First-principles data

Compound & Symmetry & System & Functional & Remark & Result \\
\hline
monoclinic HfO2 & P21/c & Lu_Hf-W_Hf, charge 0, spin 1/2, about C1 symmetry, nucleus: O with 1 W at 1.96 Å, 1 Hf at 2.04 Å and 1 Lu at 2.17 Å, 1.96 Å from the atom with the most spin & HSE06 & - & ¹⁷O A_iso 1.59 MHz; ¹⁷O anisotropic hfi parameter (A∥ − a)/2 -4.37 MHz; e²qQ/h for ¹⁷O -3.00 MHz; quadrupole asymmetry parameter 0.61; Voronoi spin population of the atom 0.028 electrons; net p-electron spin within the atom's projector augmented-wave sphere 0.006 electrons \\
sapphire (Al2O3) & - & F_O-Mg_Al, charge +1, spin 1/2, about C1 symmetry, nucleus: O with 4 Al at 1.86 to 2.01 Å, 2.62 Å from the atom with the most spin & PBEsol on HSE06 geometries & HSE06, which gave the structure, may spread the hole too far & ¹⁷O A_iso -0.51 MHz; ¹⁷O anisotropic hfi parameter (A∥ − a)/2 -6.58 MHz; e²qQ/h for ¹⁷O 2.05 MHz; Voronoi spin population of the atom 0.039 electrons \\
rutile (TiO2) & - & Ir_Ti center, charge +3, spin 1, about D2h symmetry, nucleus: O with 1 Ir at 1.88 Å and 2 Ti at 2.09 Å, 1.88 Å from the atom with the most spin, mean of 4 alike & PBEsol on HSE06 geometries & the ground state is unsure & ¹⁷O A_iso -2.92 MHz; ¹⁷O anisotropic hfi parameter (A∥ − a)/2 8.02 MHz; e²qQ/h for ¹⁷O -3.04 MHz; Voronoi spin population of the atom 0.203 electrons \\
m-ZrO2 & - & Al_Zr-Ta_Zr, charge +1, spin 1/2, about C1 symmetry, nucleus: O with 1 Al at 2.07 Å and 2 Zr at 2.31 to 2.36 Å, with the most spin & PBEsol on HSE06 geometries & a lower, rearranged state exists & ¹⁷O A_iso -25.2 MHz; ¹⁷O anisotropic hfi parameter (A∥ − a)/2 -91.1 MHz; e²qQ/h for ¹⁷O -9.22 MHz; Voronoi spin population of the atom 0.632 electrons \\
MgO & Fm-3m & S_O center, charge +3, spin 1/2, about C1 symmetry, nucleus: O with 6 Mg at 2.07 to 2.14 Å, 5.51 Å from the atom with the most spin & PBEsol on HSE06 geometries & this charge is never the stable one & ¹⁷O A_iso -1.19 MHz; ¹⁷O anisotropic hfi parameter (A∥ − a)/2 -4.53 MHz; e²qQ/h for ¹⁷O -0.65 MHz; Voronoi spin population of the atom 0.028 electrons \\
beta-Ga2O3 & C2/m & Fe on Ga's site next to interstitial Li, charge +1, spin 5/2, on the Ga site with 6 O at a mean 2.00 Å, about C1 symmetry, nucleus: O with 3 Ga at 1.86 to 2.11 Å and 1 Fe at 2.05 Å, 2.05 Å from the atom with the most spin & HSE06 & - & ¹⁷O A_iso -10.1 MHz; ¹⁷O anisotropic hfi parameter (A∥ − a)/2 -2.89 MHz; e²qQ/h for ¹⁷O -2.67 MHz; quadrupole asymmetry parameter 0.28; Voronoi spin population of the atom 0.089 electrons; l = 0 projected spin population in the atom's PAW sphere 0.006 electrons \\
sinoite (Si2N2O) & - & Mn_Si center, charge -2, spin 5/2, about C1 symmetry, nucleus: O with 1 Si at 1.56 Å and 1 Mn at 1.92 Å, 1.92 Å from the atom with the most spin & r2SCAN on HSE06 geometries & in a test radical the isotropic part was over 25% off the all-electron value & ¹⁷O A_iso -7.39 MHz; ¹⁷O anisotropic hfi parameter (A∥ − a)/2 -0.74 MHz \\
hafnon (HfSiO4) & - & N_O-Y_Hf, charge 0, spin 1, about Cs symmetry, nucleus: O with 1 Si at 1.63 Å and 2 Hf at 2.13 to 2.29 Å, 2.59 Å from the atom with the most spin, mean of 2 alike & HSE06 & - & ¹⁷O A_iso -8.81 MHz; ¹⁷O anisotropic hfi parameter (A∥ − a)/2 -5.97 MHz; e²qQ/h for ¹⁷O -2.49 MHz; quadrupole asymmetry parameter 0.78; Voronoi spin population of the atom 0.064 electrons; l = 0 projected spin population in the atom's PAW sphere 0.003 electrons \\
HfZrO4 & Pc & Rh on Hf's site, polar orthorhombic phase, Hf and Zr in alternate (001) planes, charge +1, spin 1, about C1 symmetry, nucleus: O with 1 Rh at 1.95 Å, 1 Hf at 2.07 Å and 1 Zr at 2.22 Å, 1.95 Å from the atom with the most spin & DD-PBE0 on HSE06 geometries & - & ¹⁷O A_iso -4.43 MHz; ¹⁷O anisotropic hfi parameter (A∥ − a)/2 -5.95 MHz; e²qQ/h for ¹⁷O -6.47 MHz; Voronoi spin population of the atom 0.054 electrons \\
bixbyite In2O3 & Ia-3 & Hg_In center, charge 0, spin 1/2, on the In site with 6 O at a mean 2.19 Å, about C2 symmetry, nucleus: O with 1 Hg at 2.13 Å and 3 In at 2.19 to 2.23 Å, with the most spin, mean of 2 alike & HSE06 & - & ¹⁷O A_iso -44.4 MHz; ¹⁷O anisotropic hfi parameter (A∥ − a)/2 -35.6 MHz; e²qQ/h for ¹⁷O -5.51 MHz; quadrupole asymmetry parameter 0.29; Voronoi spin population of the atom 0.210 electrons; l = 0 projected spin population in the atom's PAW sphere 0.007 electrons \\